Simulation summary

Crystal  Symmetry  Case  Theory  Highest spin magnetic moment among all atomic sites [μB]
GdKTe2  R-3m, No. 166  under uniaxial strain of +0.5% in the [1-100] direction  HSE06  6.884
LuVPO  Pmma  -  PBEsol  1.651
Y5Mo2O12  C2/m  -1.5% uniaxial strain along [100]  HSE06  0.338
FeTi3O6  Cmc2_1, No. 36  -  PBEsol  2.876